With PET-MAD-S 1.6 (machine-learned potential), we obtain for tetragonal NaIn$_3$As$_2$S$_2$ (P$\bar{4}$m2, #115) a formation energy of -0.71 eV/atom.
With DFT (PBEsol), we obtain for Sc4Te3Se (Fm-3m) a formation energy of -1.25 eV/atom.
With rev-vdW-DF2, we obtain for tetragonal CeRuAsO (P4/nmm, #129) (remark: doubtful: it includes the strain energy of another functional's geometry) a formation energy of -1.92 eV/atom.
With DFT (PBEsol), we obtain for Hf6ScGaN (F-43m) a formation energy of -0.48 eV/atom.